WOF3 on W(110) was studied in rev-vdW-DF2 (remark: this method missed its lab check on binding energies), where its harmonic free energy of adsorption at 10 Pa and 200 °C equals -3.07 eV, its harmonic free energy of adsorption at 10 Pa and 300 °C equals -2.76 eV and its harmonic free energy of adsorption at 10 Pa and 400 °C equals -2.46 eV.
Hhfac adsorbed on Cu(111) (Hhfac: hexafluoroacetylacetone (enol)) was studied in r2SCAN+rVV10//rev-vdW-DF2 (remark: the same calculation in rev-vdW-DF2 missed its lab check on binding energies), where its harmonic free energy of adsorption at 10 Pa and 200 °C equals 0.66 eV, its harmonic free energy of adsorption at 10 Pa and 300 °C equals 0.92 eV and its harmonic free energy of adsorption at 10 Pa and 400 °C equals 1.18 eV.
Within r2SCAN+rVV10//rev-vdW-DF2, Al(N(CH3)2)2Cp adsorbed on Al-terminated RuAl(100) (remark: the same calculation in rev-vdW-DF2 missed its lab check on binding energies) is found to have a harmonic free energy of adsorption at 10 Pa and 200 °C of -1.43 eV, a harmonic free energy of adsorption at 10 Pa and 300 °C of -1.07 eV and a harmonic free energy of adsorption at 10 Pa and 400 °C of -0.71 eV.
Within optB88-vdW//rev-vdW-DF2, surface-bound SiCl3I on (210)-oriented TiSi (silicon termination, axial lengths b < c < a) (remark: the same calculation in rev-vdW-DF2 missed its lab check on binding energies) is found to have a harmonic free energy of adsorption at 10 Pa and 200 °C of 0.34 eV, a harmonic free energy of adsorption at 10 Pa and 300 °C of 0.60 eV and a harmonic free energy of adsorption at 10 Pa and 400 °C of 0.84 eV.
Within r2SCAN+rVV10//rev-vdW-DF2, C2H4 adsorbed on Mo(110) (remark: the same calculation in rev-vdW-DF2 missed its lab check on binding energies) is found to have a harmonic free energy of adsorption at 10 Pa and 200 °C of -0.85 eV, a harmonic free energy of adsorption at 10 Pa and 300 °C of -0.59 eV and a harmonic free energy of adsorption at 10 Pa and 400 °C of -0.34 eV.
Within optB88-vdW//rev-vdW-DF2, EtCpH adsorbed on Si-terminated CoSi2(111) (EtCpH: 1-ethylcyclopentadiene) (remark: the same calculation in rev-vdW-DF2 missed its lab check on binding energies) is found to have a harmonic free energy of adsorption at 10 Pa and 200 °C of 0.42 eV, a harmonic free energy of adsorption at 10 Pa and 300 °C of 0.73 eV and a harmonic free energy of adsorption at 10 Pa and 400 °C of 1.04 eV.
CH3Cl adsorbed on Si-terminated NbSi2(10-12) was studied in optB88-vdW//rev-vdW-DF2 (remark: the same calculation in rev-vdW-DF2 missed its lab check on binding energies), where its harmonic free energy of adsorption at 10 Pa and 200 °C equals 0.68 eV, its harmonic free energy of adsorption at 10 Pa and 300 °C equals 0.90 eV and its harmonic free energy of adsorption at 10 Pa and 400 °C equals 1.11 eV.
Within optB88-vdW//rev-vdW-DF2, Al(CH3)2Br adsorbed on the Al-terminated Al3Ta(110) surface (remark: the same calculation in rev-vdW-DF2 missed its lab check on binding energies) is found to have a harmonic free energy of adsorption at 10 Pa and 200 °C of -0.12 eV, a harmonic free energy of adsorption at 10 Pa and 300 °C of 0.16 eV and a harmonic free energy of adsorption at 10 Pa and 400 °C of 0.44 eV.
C2H4 adsorbed at the (011) face of IrSi with Si termination (axis convention b < a < c) was studied in RPBE//rev-vdW-DF2 (remark: the same calculation in rev-vdW-DF2 missed its lab check on binding energies), where its harmonic free energy of adsorption at 10 Pa and 200 °C equals 0.80 eV, its harmonic free energy of adsorption at 10 Pa and 300 °C equals 1.06 eV and its harmonic free energy of adsorption at 10 Pa and 400 °C equals 1.31 eV.
Al(C2H5)Br2 adsorbed on the Al-terminated Al3Ti(110) surface was studied in RPBE//rev-vdW-DF2 (remark: the same calculation in rev-vdW-DF2 missed its lab check on binding energies; some starts fell apart, so it may be short-lived), where its harmonic free energy of adsorption at 10 Pa and 200 °C equals 0.46 eV, its harmonic free energy of adsorption at 10 Pa and 300 °C equals 0.74 eV and its harmonic free energy of adsorption at 10 Pa and 400 °C equals 1.01 eV.
Within optB88-vdW//rev-vdW-DF2, C2H4 on the Si/Ti-terminated (0001) surface of Ti5Si3 (remark: the same calculation in rev-vdW-DF2 missed its lab check on binding energies; the program warned about an electronic state) is found to have a harmonic free energy of adsorption at 10 Pa and 200 °C of -0.65 eV, a harmonic free energy of adsorption at 10 Pa and 300 °C of -0.39 eV and a harmonic free energy of adsorption at 10 Pa and 400 °C of -0.13 eV.
SiHBr3 adsorbed on Si-terminated HfSi(210) (axes b < c < a) was studied in rev-vdW-DF2 (remark: this method missed its lab check on binding energies; some starts fell apart, so it may be short-lived), where its harmonic free energy of adsorption at 10 Pa and 200 °C equals -0.79 eV, its harmonic free energy of adsorption at 10 Pa and 300 °C equals -0.53 eV and its harmonic free energy of adsorption at 10 Pa and 400 °C equals -0.27 eV.